## Hf2ZnP (P21/m)
r2SCAN meta-GGA results
volume: 17 Å³/atom

## HgAgCsS₂ (Cmme, no. 67)
r²SCAN+rVV10 results
electrons per atom (filled shells, Cs 5p): 6.0
band centre from the valence band top (filled shells, Cs 5p): -8.33 eV
electrons per atom (filled shells, Ag 4d): 9.7
band centre from the valence band top (filled shells, Ag 4d): -3.57 eV
electrons per atom (filled shells, Hg 5d): 10
band centre from the valence band top (filled shells, Hg 5d): -6.51 eV

## Ag₂CeTl₂Te₄ (C2/m, no. 12)
HSE06 hybrid DFT results
calculated least direct gap: 1.06 eV
calculated band gap with spin-orbit coupling: 0.58 eV
calculated least direct gap with spin-orbit coupling: 0.88 eV

## NiCm6Si2S14 (P3)
r2SCAN meta-GGA results
electrons per atom (filled shells, S 3p): 4.6
band centre from the valence band top (filled shells, S 3p): -2.43 eV